Calculated properties

CaBi(PO₄)Cl₂ in No. 2 by r2SCAN => net moment 0.00 μB per atom
Zn2RhIr3S8 in P-43m by r2SCAN => net moment 0.00 μB per atom
NH4FeMo2O8 in Pnma by r2SCAN+U => net moment 0.00 μB per atom
Sr5CoP4 in Cmc21 by r2SCAN => net moment 0.00 μB per atom
BaMnTaO₅ in No. 12 by r2SCAN+U => net moment 0.00 μB per atom
Ge₂WSe₇ in No. 5 by r2SCAN+rVV10 => net moment 0.00 μB per atom
MnCu₄Ga in No. 164 by r2SCAN => net moment 0.00 μB per atom
CrFeB₂ in No. 26 by PBEsol => net moment 0.46 μB per atom